r²SCAN+rVV10 predicts that trigonal La2WTe6O18 (#158) has an electron mass (in the ab plane) of 0.63 m_e. r²SCAN+U predicts that Ba3Mn2TaO9 (C2/m) has an electron mass (along b) of 0.83 m_e, an electron mass (at 23° from the normal to the ab plane) of 1.4 m_e and an electron mass (at 11° from [10−1]) of 2.1 m_e. r²SCAN+rVV10 predicts that monoclinic PbTiO3 (#12) has an electron mass (at 11° from c) of 0.42 m_e, an electron mass (along b) of 0.62 m_e and an electron mass (at 11° from the normal to the bc plane) of 1.8 m_e. r²SCAN+U predicts that CrP3O9 (Cc) has an electron mass (at 18° from the normal to the bc plane) of 6.3 m_e, an electron mass (along b) of 18 m_e and an electron mass (at 18° from c) of 18 m_e. r²SCAN+U gives triclinic ZnFe(CO3)2 (#2) an electron mass (at 13° from the normal to the ac plane) of 3.4 m_e, an electron mass (at 11° from [10−1]) of 6.2 m_e and an electron mass (at 19° from [1−11]) of 8.9 m_e. r²SCAN+rVV10 predicts that PdSnS4 (P2/m) has an electron mass (at 2° from [101]) of 0.30 m_e, an electron mass (at 9° from [10−1]) of 0.61 m_e and an electron mass (along b) of 0.83 m_e. DFT (r2SCAN) gives NaAg(NO3)2 (C2/c) an electron mass (at 6° from [101]) of 1.2 m_e, an electron mass (along b) of 1.6 m_e and an electron mass (at 21° from c) of 5.6 m_e. DFT (r2SCAN) predicts that monoclinic K2Sc(CO3)(PO4) (#11) has an electron mass (along b) of 5.9 m_e and an electron mass (along a) of 6.0 m_e. r²SCAN+rVV10 gives monoclinic Zn3PCl3 (#6) an electron mass (at 18° from [101]) of 0.31 m_e, an electron mass (along b) of 0.33 m_e and an electron mass (at 16° from [10−1]) of 0.34 m_e. r²SCAN+rVV10 predicts that triclinic Li(H2SO4)3(HSO4) (#1) has an electron mass (at 13° from the normal to the ac plane) of 0.55 m_e, an electron mass (at 21° from a) of 0.58 m_e and an electron mass (at 17° from c) of 0.61 m_e. r²SCAN+rVV10 gives triclinic C8H6Br4 (#2) an electron mass (at 13° from [10−1]) of 2.4 m_e, an electron mass (at 26° from [111]) of 4.3 m_e and an electron mass (at 22° from the normal to the ac plane) of 5.5 m_e. DFT (r2SCAN) predicts that monoclinic K3Pu(BO3)2 (#12) has an electron mass (along b) of 3.3 m_e, an electron mass (at 2° from the normal to the bc plane) of 3.5 m_e and an electron mass (at 2° from c) of 12 m_e. DFT (r2SCAN) predicts that monoclinic LiRhP2O7 (#4) has an electron mass (along b) of 1.3 m_e, an electron mass (at 13° from c) of 1.5 m_e and an electron mass (at 13° from the normal to the bc plane) of 3.0 m_e. r²SCAN+rVV10 predicts that monoclinic K3Ba2PaS6 (#12) has an electron mass (at 3° from a) of 38 m_e and an electron mass (along b) of 42 m_e. r²SCAN+U predicts that trigonal Mg2VO3 (#164) has an electron mass (in the ab plane) of 0.40 m_e and an electron mass (along c) of 0.40 m_e. DFT (r2SCAN) gives monoclinic Th2(BO4)(PO4) (#14) an electron mass (along b) of 20 m_e and an electron mass (at 4° from [101]) of 46 m_e.